1. 4H-SiC [P63mc], As on Si's site next to C on Si's site, 4H polytype, charge +1, on the Si site with 4 C at 1.88 to 1.89 Å: r²SCAN (remark: such values missed their lab check; the frozen core may make Si's shifts 10 to 20% too large) initial-state contribution to the Si 2p XPS binding-energy shift from the pristine crystal, averaged over 2 atoms 2.6 Å from the defect centre 0.44 eV, initial-state Si 2p BE shift vs. pristine bulk (one atom, 2.7 Å from defect center) 0.48 eV, initial-state Si 2p BE shift vs. pristine bulk (one atom, 3.4 Å from defect center) 0.31 eV, initial-state contribution to the Si 2p XPS binding-energy shift from the pristine crystal, averaged over 3 atoms 4.0 Å from the defect centre 0.30 eV, initial-state Si 2p BE shift vs. pristine bulk (one atom, 4.5 Å from defect center) 0.28 eV